Crystal; Symmetry; System; Theory; Result
Zr3NbAl2C2 (zirconium niobium aluminum carbide); P3m1; -1% equibiaxial strain in (0001); MS2; density of states within about 0.2 eV of the Fermi energy 0.346 states/eV per atom
Co4Pt3Mn2 intermetallic; C2/m; -2.4% equibiaxial strain in (001); r2SCAN meta-GGA; net magnetization 1.81 μ_B/atom
ZnAg2GeSe3Te; Ama2; -; PET-OMAD-S (machine-learned potential); "G_VRH 13.67 GPa; Hill-averaged Young's modulus 37.73 GPa; frequency of the highest optical mode at Γ in the computed cell 238.8 cm-1; relative energy vs. Cm ordering 32.23 meV/atom; Poisson's ratio (Voigt–Reuss–Hill average) 0.380; polycrystalline P-wave velocity 3.487 km/s"
LaSO; Cmce; -2.4% equibiaxial strain in (010); r2SCAN meta-GGA; "distance from sulfur to the furthest atom in its first coordination sphere 2.083 angstrom; (010) out-of-plane strain 1.810 %"